Simulation summary

crystal	space group	case	functional	ionization potential [eV]
parawollastonite (CaSiO3)	-	(10-2)-oriented surface, outermost layer O (out of Ca2O), subsurface 2 Ca (out of Ca2O) and O, from the bulk band edges	DFT-r2SCAN	6.1
CaBiVO5(011)	Pbca, orthorhombic	outermost layer O, subsurface CaV, from the bulk band edges	DFT-HSE06	6.9